Within r2SCAN meta-GGA, Hf2Ge (#140) is found to have a density of states within about 0.4 eV of the Fermi energy of 0.382 states/eV per atom.
Neutral antisite La on the Ba sublattice in Ba2LaTaO6 (#148) (30-atom cell, from the pure elements) was studied in DFT-LDA (remark: doubtful: it includes the strain energy of another functional's geometry), where its ΔEf equals 0.74 eV.
Within DFT (PBEsol), Fe substituting for Si (site 4 of 4) in SiO2 (P1) (1 in 8) is found to have a ΔE_sub of 6.42 eV.
Within r2SCAN meta-GGA, neutral antisite Cu on the Co sublattice in Ru2CoCu (#187) (36-atom cell, from the pure elements) (remark: doubtful) is found to have a ΔEf of 0.58 eV.
Within MACE-MPA-0 (machine-learned potential), a neutral Ti vacancy (site 1 of 2) in ZrTi3Pd12 (P4/mmm) (32-atom cell, from the pure elements) is found to have a ΔEf of 2.57 eV.
The (100) surface plane of Fe4Pt2Pd2Ni (#12) (5.4 Å film) was studied in HSE06 hybrid DFT, where its net spin moment equals 1.75 μ_B/atom.
Within r²SCAN+SOC, neutral interstitial Si in La6SiP2S3 (#12) (36-atom cell) is found to have a density of states within about 0.4 eV of the Fermi energy of 0.366 states/eV per atom.
TiWCoNi (#47) was studied in DFT (PBEsol), where its density of states within about 0.4 eV of the Fermi energy equals 1.008 states/eV per atom.
Within MS1, a thin (10-11)-oriented layer of Ta7Cr6 (about 8 Å thick) is found to have an electron work function of 4.03 eV.
Within optB88-vdW, Cs2BaZn2S4 (#12) is found to have a volume per atom of 29.6 A^3/atom.
Within MACE-MPA-0 (machine-learned potential), Nb8Fe (Fmmm) is found to have a volume per atom of 17.5 A^3/atom.
The (100) surface of VRh (Cmmm) (11.5 Å film) was studied in r²SCAN+SOC, where its calculated band gap Eg equals 0.00 eV.
The (10-10) surface of RuCoNi2 (R-3m) (5.1 Å film) was studied in HSE06 hybrid DFT, where its calculated band gap Eg equals 0.00 eV.
Within HSE06 hybrid DFT, the (100) surface plane of NdSF (#129) (5.8 Å film) is found to have a largest single-site spin moment (m_max) of 2.974 μB.
Within r²SCAN+SOC, the (110) surface plane of BaCa2Mg (#123) (5.5 Å film) is found to have an electron work function of 2.52 eV.
Within N12, Zr at the vanadium position in Cr3Si-type V3Ni (1 in 24) is found to have a density of states within about 0.4 eV of the Fermi energy of 1.338 states/eV per atom.
Within r2SCAN meta-GGA, Sn at the Al position in ordered In0.5Ga0.25Al0.25As (#160) (1 in 4) is found to have an a of 4.202 Å, a cell length c of 41.11 Å, a mean dopant-site bond length (CN = 4) of 2.677 Å and a relative variation of the volume per atom of 2.309 %.
Within DFT (PBEsol), the (0001) surface plane of hcp Ba (3.6 Å film) is found to have a density of states within about 0.2 eV of the Fermi energy of 4.296 states/eV per atom.
A neutral Pd vacancy in Co2Pd (P-62m) (36-atom cell, Pd-rich) was studied in DFT (PBEsol), where its ΔEf equals 1.78 eV.
Within PET-OMAD-S (machine-learned potential), the (010) surface plane of orthorhombic-I HfO2 (10.0 Å film) is found to have a specific surface energy of 1.93 J m-2.
Ba substituting for La in SrLa2O4 (Fd-3m) (1 in 8) was studied in r²SCAN+D3(BJ)-ATM, where its calculated largest spacing between adjacent energy levels near the Fermi level equals 4.020 eV and its calculated energy of the lowest unoccupied state relative to the highest occupied state equals 0.038 eV.
The (110) surface plane of Hf2Pd2Au (#63) (9.3 Å film) was studied in r2SCAN meta-GGA, where its specific surface energy equals 1.85 J m-2.
Br substituting for O in Mg2GeO4 (Fd-3m) (1 in 32) was studied in DD-RSH-CAM, where its calculated energy of the lowest unoccupied state relative to the highest occupied state equals 3.008 eV, its total spin moment per cell equals 1 μB and its largest single-site spin moment (m_max) equals 0.300 μB.
Within r2SCAN meta-GGA, neutral antisite Hf on the Co sublattice in HfCoPtIn (#160) (32-atom cell) is found to have a density of states within about 0.4 eV of the Fermi energy of 0.362 states/eV per atom, a spin polarisation of the electronic states near the Fermi level of -2.86 %, a total spin moment per cell of 1.343 μB and a largest single-site spin moment (m_max) of 1.682 μB.
Within HSE06 hybrid DFT, a thin (001)-oriented layer of EuVO4 (about 11 Å thick) is found to have an IP of 8.20 eV.
A neutral Rh vacancy (site 2 of 3) in MnRh5 (#123) (48-atom cell) was studied in r2SCAN meta-GGA, where its density of states within about 0.4 eV of the Fermi energy equals 1.145 states/eV per atom, its total spin moment per cell equals 0.077 μB, its largest single-site spin moment (m_max) equals 3.732 μB and its spin polarisation of the electronic states near the Fermi level equals 2.31 %.
Within r²SCAN+D3(BJ), neutral antisite Se on the S sublattice in ordered HfS0.2Se1.8 (#156) (60-atom cell) is found to have a mean radial displacement of the defect's first coordination shell (positive outward) of 0.035 Å and a max. displacement of host atoms of 0.043 Å.
Mo at the Ti position in NiAs-type TiSe (1 in 18) was studied in r²SCAN+rVV10, where its density of states within about 0.4 eV of the Fermi energy equals 0.660 states/eV per atom.
Within r²SCAN+rVV10, the (100) surface plane of perovskite InCrO3 (8.0 Å film) (remark: not the ground state; doubtful: it includes the strain energy of another functional's geometry) is found to have a specific surface energy of 1.98 J m-2.
Within DFT (PBEsol), ordered Mg0.5Zn0.5Ag2SiS4 (#38) is found to have a me* of 0.20 m_e.
Neutral interstitial U in U3Ru2NiAl3 (#157) (27-atom cell, from the pure elements) was studied in DFT (PBEsol), where its ΔEf equals 3.89 eV.
Within GW (G0W0 from r²SCAN), MgAsTe2Br (C2/m) is found to have a calculated band gap Eg of 1.56 eV.